Computed values

RPBE on r2SCAN+rVV10 geometries predicts that an orthorhombic (Pca2_1) ZrO₂(111) ferroelectric capacitor with Ru(0001) electrodes at zero bias (6 cation planes thick, hcp Ru strained to fit the film, abrupt single-domain model, polarization counted from cubic fluorite, with 1/2 N added for each outermost cation at its top interface) (remark: not checked against measurements) has a polarisation-induced change in mean electron barrier Δφn (both interfaces, up state minus down state) of -0.03 eV and an energy difference between polarization states (up minus down) of -0.36 J m-2.
LDA on r2SCAN+rVV10 geometries gives a RuAl/Hf₀.₅Zr₀.₅O₂/RuAl capacitor (polar Pca2_1 (001) film, (110) electrodes, short-circuited) (8 cation planes thick, ordered alloy, CsCl-type RuAl strained to fit the film, abrupt single-domain model, polarization counted from cubic fluorite, with 1 O removed for each outermost cation at its top interface) (remark: not checked against measurements; a band edge may be pinned at the Fermi level) a polarisation-induced change in mean electron barrier Δφn (both interfaces, up state minus down state) of -0.62 eV.